compound; space group; method; remark; heat of formation [eV atom⁻¹]; lab value
BaTiIrGa; F-43m; DFT (LDA); doubtful: it includes the strain energy of another functional's geometry; 0.13; -
alpha-PbO2; -; DFT-HSE06; doubtful: it includes the strain energy of another functional's geometry; -0.79; formation enthalpy = -265.77 kJ/mol (α, orthorhombic, 298 K)